Simulation summary

formula  symmetry  case  method  remark  highest phonon wavenumber at q = 0 (without LO–TO splitting) [1/cm]
B$_7$N$_4$P$_3$  I$\bar{4}$m2, no. 119  -  PBEsol  without LO-TO splitting  1057
AlTa$_4$W$_5$  P4/mmm, no. 123  -  r2SCAN  without LO-TO splitting  350
HfZn$_3$  P4/mmm, no. 123  -  PBEsol  without LO-TO splitting  195
Al$_3$Pt$_2$  I4/mmm, no. 139  in the Ru$_2$Al$_3$ lattice  PBEsol  without LO-TO splitting  389
Al$_3$In$_4$P$_6$Sb  Cm, no. 8  shear strain of +1.5% between the [001] and [010] directions  HSE06  without LO-TO splitting  435
Br$_6$GeNa$_2$Sr  R3, no. 146  -  PBEsol  without LO-TO splitting  166
Al$_2$Cu$_3$Mo  P4/mmm, no. 123  -  PBEsol  without LO-TO splitting  301
Al$_2$BN$_3$  Cc, no. 9  +1% biaxial strain parallel to (100)  r2SCAN  without LO-TO splitting  852
Au$_2$LaSi$_2$  I4/mmm, no. 139  -  MACE-MPA-0 (machine-learned potential)  without LO-TO splitting  414
cubic perovskite Cl$_3$MgRb  -  +1% biaxial strain parallel to (110)  r2SCAN  without LO-TO splitting  265
RuAl2  I4/mmm  +2.25% uniaxial strain along [001], other dimensions held  N12  without LO-TO splitting  429
BaF$_6$Si  R$\bar{3}$, no. 148  -  PET-MAD-S 1.6 (machine-learned potential)  without LO-TO splitting  740
Ba$_2$Mg  I4/mmm, no. 139  -  r2SCAN  without LO-TO splitting  158
AgLaOSe  P4/nmm, no. 129  -1% uniaxial deformation along [001]  vdW-DF2  without LO-TO splitting  404
Mn3HgS2Te2  P3m1  -  PBEsol  not the ground state; without LO-TO splitting  296
SiSn  P63mc  -  HSE06  without LO-TO splitting  360